Calculated properties

Compound	Case	Functional	Remark	Result
(CH₃)₂NNH₂* → CH₃N(CH₂)NH₂* + H* on Ru(0001) precovered with 5.9 Cl/nm²	surface cell area 1.02 nm²	harmonic transition-state theory on RPBE//rev-vdW-DF2	any barrier to entering the layer is left out; may be too fast, as any rise to the separated fragments isn't counted	log10 γ (reaction probability per gas-phase collision with the surface, no blocking by the layer, 300 °C) -11.9
Ir(CH₂CHCH₂)(CO)₃* → Ir(CH₂CCH₂)(CO)₃* + H* on Ir(111) precovered with 7.4 O/nm²	surface cell area 1.61 nm²	harmonic transition-state theory on rev-vdW-DF2	this method missed its lab check on clean surfaces' barriers; the barrier may be far too high, as the path may not begin at the reactant's lowest pose; may be too fast, as any rise to the separated fragments isn't counted	log10 γ (reaction probability per gas-phase collision with the surface, no blocking by the layer, 300 °C) 0.0
the reaction Mo((CH3)3CN)2Cl2* → Mo((CH3)3CN)Cl2* + (CH3)3CN* on Mo(110) precovered with 11.4 Si per nm²	1.75 nm² cell	harmonic transition-state theory on r2SCAN+rVV10//rev-vdW-DF2	the same calculation in rev-vdW-DF2 missed its lab check on clean surfaces' barriers; the barrier may be too high, as the path starts above the reactants' lowest state; the surface itself rearranges; may be too fast, as any rise to the separated fragments isn't counted	log10 of the reactive sticking coefficient at 300 °C 0.0
reaction Rh(acac)(cod)* → Rh(CH3C(O)CHC(CH2)O)(cod)* + H* on Rh(211) precovered with 5.6 Al per nm²	1.78 nm² cell, acac: acetylacetonate, cod: 1,5-cyclooctadiene	harmonic transition-state theory on RPBE//rev-vdW-DF2	may be too fast, as any rise to the separated fragments isn't counted	log10 of the reactive sticking coefficient at 300 °C -6.8